At the GGA-PBEsol level, a neutral barium vacancy in B2 Ba1 Ir2 in I4/mmm (25-atom cell, chemical potentials of the pure elements) shows a defect formation energy of 3.0 eV.